Calculated properties

1. Sc₃CoPt₂ (space group No. 65): r2SCAN elastic modulus c11 215 GPa, elastic modulus c12 87.4 GPa, elastic modulus c13 101 GPa, elastic modulus c22 215 GPa, elastic modulus c23 100 GPa, elastic modulus c33 202 GPa